Q: What does DFT-r2SCAN give for the hexagonal Hf3Mo2Si3(0001) surface (P63/mcm)?
A: The work function is 3.85 eV.

Task: estimate the r2SCAN+rVV10 result for the orthorhombic BaAc2GeSe2(0 1 3) surface (Pmma).
Answer: work function 2.97 eV

Task: estimate the DFT-r2SCAN result for the (111) surface of Ba2ZnTaO6 (Fm-3m).
Answer: work function 4.92 eV

Q: What does DFT-r2SCAN give for the tetragonal IrGe2(1 1 0) surface (I41/acd)?
A: The work function is 4.61 eV.

Task: estimate the DFT-r2SCAN result for the monoclinic HfNTe(0 1 0) surface (P2/c).
Answer: work function 4.79 eV

Task: estimate the DFT-r2SCAN result for the (001) surface of Rh2PtGe3 (Pnma).
Answer: work function 4.55 eV

Task: estimate the DFT-PBEsol result for the (110) surface of Pd2Al5 (I4/mmm).
Answer: work function 4.58 eV

Q: What does DFT-r2SCAN give for the hexagonal Hf3C2S(0001) surface (P63/mmc)?
A: The work function is 5.09 eV.